Computed values

Formula, Space group, Method, Result
Y2Au4Zn3, "Cmce, #64", r2SCAN meta-GGA, yttrium 4d occupation number per atom 2.3; E_F-referenced center of mass of the occupied Y 4d partial DOS -2.68 eV; gold 5d occupation number per atom 9.7; E_F-referenced center of mass of the occupied Au 5d partial DOS -5.05 eV; zinc 3d occupation number per atom 10; E_F-referenced center of mass of the occupied Zn 3d partial DOS -7.59 eV
TiTaAlC, "P-3m1, #164", r2SCAN meta-GGA, titanium 3d occupation number per atom 2.8; E_F-referenced center of mass of the occupied Ti 3d partial DOS -2.26 eV; tantalum 5d occupation number per atom 3.9; E_F-referenced center of mass of the occupied Ta 5d partial DOS -3.50 eV; aluminum 3p occupation number per atom 2.3; E_F-referenced center of mass of the occupied Al 3p partial DOS -3.00 eV
C16H16O5, P21, r2SCAN+rVV10, carbon 2p occupation number per atom 2.7; centre of gravity of the occupied C 2p states with respect to the top of the valence band -5.55 eV; hydrogen 1s occupation number per atom 0.6; centre of gravity of the occupied H 1s states with respect to the top of the valence band -6.12 eV; oxygen 2p occupation number per atom 4.5; centre of gravity of the occupied O 2p states with respect to the top of the valence band -5.35 eV
Mn2PdTe4, "C2/m, #12", r2SCAN meta-GGA, manganese 3d occupation number per atom 5.5; E_F-referenced center of mass of the occupied Mn 3d partial DOS -3.40 eV; palladium 4d occupation number per atom 9.3; E_F-referenced center of mass of the occupied Pd 4d partial DOS -3.23 eV; tellurium 5s occupation number per atom 1.9; E_F-referenced center of mass of the occupied Te 5s partial DOS -11.57 eV
Ca2PdCu, "P21/m, #11", r2SCAN meta-GGA, palladium 4d occupation number per atom 9.7; E_F-referenced center of mass of the occupied Pd 4d partial DOS -2.99 eV; copper 3d occupation number per atom 9.9; E_F-referenced center of mass of the occupied Cu 3d partial DOS -2.83 eV
Mg30CdZnO32, "P4/mmm, #123", r2SCAN meta-GGA, cadmium 4d occupation number per atom 9.9; centre of gravity of the occupied Cd 4d states with respect to the top of the valence band -6.44 eV; zinc 3d occupation number per atom 9.9; centre of gravity of the occupied Zn 3d states with respect to the top of the valence band -4.33 eV; oxygen 2p occupation number per atom 5.5; centre of gravity of the occupied O 2p states with respect to the top of the valence band -2.19 eV
CaLaY2Bi4, "P2/m, #10", r2SCAN+rVV10, bismuth 6p occupation number per atom 4.0; E_F-referenced center of mass of the occupied Bi 6p partial DOS -1.43 eV
SbTe5, P2/m, r2SCAN+rVV10, tellurium 5p occupation number per atom 4.1; E_F-referenced center of mass of the occupied Te 5p partial DOS -3.00 eV
MgHfIrPt, "I-4m2, #119", r2SCAN meta-GGA, hafnium 5d occupation number per atom 3.1; E_F-referenced center of mass of the occupied Hf 5d partial DOS -3.51 eV; iridium 5d occupation number per atom 8.2; E_F-referenced center of mass of the occupied Ir 5d partial DOS -3.06 eV; platinum 5d occupation number per atom 9.0; E_F-referenced center of mass of the occupied Pt 5d partial DOS -4.24 eV
Ag6InF12, R-3, r2SCAN meta-GGA, fluorine 2p occupation number per atom 5.6; centre of gravity of the occupied F 2p states with respect to the top of the valence band -4.02 eV
Tl3Bi2InTe6, "C2/m, #12", r2SCAN+rVV10, indium 5s occupation number per atom 1.1; centre of gravity of the occupied In 5s states with respect to the top of the valence band -5.95 eV; indium 5p occupation number per atom 1.8; tellurium 5s occupation number per atom 1.8; centre of gravity of the occupied Te 5s states with respect to the top of the valence band -10.98 eV; tellurium 5p occupation number per atom 4.3
Ni2ZrGe, Cmcm, r2SCAN meta-GGA, germanium 4p occupation number per atom 3.2; E_F-referenced center of mass of the occupied Ge 4p partial DOS -3.88 eV
C10H10CuN2O4, P-1, r2SCAN+rVV10, nitrogen 2p occupation number per atom 3.3; centre of gravity of the occupied N 2p states with respect to the top of the valence band -4.36 eV; hydrogen 1s occupation number per atom 0.6; centre of gravity of the occupied H 1s states with respect to the top of the valence band -5.83 eV; copper 3d occupation number per atom 9.2; centre of gravity of the occupied Cu 3d states with respect to the top of the valence band -2.24 eV
In2PuCl6, "P21/c, #14", r2SCAN+U, chlorine 3p occupation number per atom 5.3; centre of gravity of the occupied Cl 3p states with respect to the top of the valence band -2.39 eV
Sr3Au4Al7, "C2/m, #12", r2SCAN meta-GGA, gold 5d occupation number per atom 9.6; E_F-referenced center of mass of the occupied Au 5d partial DOS -5.43 eV; aluminum 3p occupation number per atom 2.5; E_F-referenced center of mass of the occupied Al 3p partial DOS -3.06 eV
CaY2IrO6, "P21/c, #14", r2SCAN meta-GGA, yttrium 4d occupation number per atom 1.2; centre of gravity of the occupied Y 4d states with respect to the top of the valence band -4.30 eV; iridium 5d occupation number per atom 6.7; centre of gravity of the occupied Ir 5d states with respect to the top of the valence band -3.53 eV; oxygen 2p occupation number per atom 5.0; centre of gravity of the occupied O 2p states with respect to the top of the valence band -3.88 eV
PdAu6Al, "Amm2, #38", r2SCAN meta-GGA, palladium 4d occupation number per atom 9.4; E_F-referenced center of mass of the occupied Pd 4d partial DOS -2.92 eV; gold 5d occupation number per atom 9.7; E_F-referenced center of mass of the occupied Au 5d partial DOS -4.64 eV; aluminum 3p occupation number per atom 2.3; E_F-referenced center of mass of the occupied Al 3p partial DOS -4.68 eV
Rb2WF7, "C2/c, #15", r2SCAN+U, rubidium 4p occupation number per atom 6.0; centre of gravity of the occupied Rb 4p states with respect to the top of the valence band -9.65 eV; tungsten 5d occupation number per atom 2.9; centre of gravity of the occupied W 5d states with respect to the top of the valence band -5.55 eV; fluorine 2p occupation number per atom 5.6; centre of gravity of the occupied F 2p states with respect to the top of the valence band -4.63 eV
Eu2NiPdGa4, Amm2, r2SCAN meta-GGA, europium 5d occupation number per atom 1.7; E_F-referenced center of mass of the occupied Eu 5d partial DOS -2.88 eV; europium 4f occupation number per atom 6.8; E_F-referenced center of mass of the occupied Eu 4f partial DOS -0.34 eV; nickel 3d occupation number per atom 8.9; E_F-referenced center of mass of the occupied Ni 3d partial DOS -1.93 eV
Ba4Al3Ge, "Pmm2, #25", r2SCAN meta-GGA, germanium 4p occupation number per atom 3.8; E_F-referenced center of mass of the occupied Ge 4p partial DOS -1.63 eV
CsRb4K3F8, "R-3m, #166", r2SCAN meta-GGA, cesium 5p occupation number per atom 5.9; centre of gravity of the occupied Cs 5p states with respect to the top of the valence band -5.04 eV; rubidium 4p occupation number per atom 6.0; centre of gravity of the occupied Rb 4p states with respect to the top of the valence band -7.69 eV; potassium 3p occupation number per atom 6.0; centre of gravity of the occupied K 3p states with respect to the top of the valence band -10.31 eV
FeAl2I8, "C2/m, #12", r2SCAN+U+rVV10, iron 3d occupation number per atom 6.3; centre of gravity of the occupied Fe 3d states with respect to the top of the valence band -4.04 eV; aluminum 3p occupation number per atom 1.8; iodine 5p occupation number per atom 5.3; centre of gravity of the occupied I 5p states with respect to the top of the valence band -1.56 eV
NbMo2, "Fmmm, #69", r2SCAN meta-GGA, niobium 4d occupation number per atom 4.2; E_F-referenced center of mass of the occupied Nb 4d partial DOS -2.12 eV; molybdenum 4d occupation number per atom 5.2; E_F-referenced center of mass of the occupied Mo 4d partial DOS -2.53 eV
Y6CoSb2, P-62m, r2SCAN+rVV10, yttrium 4d occupation number per atom 2.1; E_F-referenced center of mass of the occupied Y 4d partial DOS -1.67 eV; cobalt 3d occupation number per atom 7.9; E_F-referenced center of mass of the occupied Co 3d partial DOS -1.76 eV; antimony 5s occupation number per atom 1.5; E_F-referenced center of mass of the occupied Sb 5s partial DOS -9.84 eV